{"formula": "ordered YTe0.5Se0.5(11-20) slab", "sg": "P63/mmc", "case": "8.2 Å slab", "xc": "DFT (r2SCAN)", "remark": "doubtful: it includes the strain energy of another functional's geometry", "surface energy [J/m²]": 0.9}
{"formula": "iron nickel arsenide Fe2NiAs", "sg": "I-4", "case": "(110) surface plane, 12.9 Å slab", "xc": "DFT (r2SCAN)", "net magnetic moment [μB per atom]": 1.3}
{"formula": "As1 B2 Nb5", "sg": "Fmmm", "case": "neutral interstitial N atom, 32 atoms per supercell, pure elements as reference", "xc": "hybrid DFT (HSE06)", "remark": "doubtful: it includes the strain energy of another functional's geometry", "formation energy [eV]": -0.1}
{"formula": "V7Rh intermetallic", "sg": "Im-3m", "case": "neutral vanadium-on-Rh antisite defect, rhodium-rich, 32 atoms/cell", "xc": "r2SCAN+SOC", "formation energy [eV]": 1.5}